Calculated properties

HSE06-D3(BJ)//r2SCAN+rVV10 run on amorphous SiO2 with 4.1 F per nm², reaction F* + aniline → NHPh* + HF, 1.45 nm² cell (remark: r2SCAN+rVV10 missed its lab check on barriers; one patch of a glass that a learned potential made; the slab has a lower form) finished: activation barrier (from the adsorbed state) = 1.50 eV, transition-state energy (relative to the separated reactants) = 0.71 eV